DFT results

Formula & Space group & Theory & Maximum ρλ over the transport axes [×10⁻¹⁶ Ω m²] \\
\hline
tetragonal CeNiP$_2$ & I-4m2 & r2SCAN meta-GGA & 32.5 \\
orthorhombic SrMgSi$_2$ & Pnma & r2SCAN meta-GGA & 385 \\
orthorhombic Ba$_6$Mg$_5$Zn & Cmmm & r2SCAN meta-GGA & 26.3 \\
ScAuSi & P63mc & r2SCAN meta-GGA & 156 \\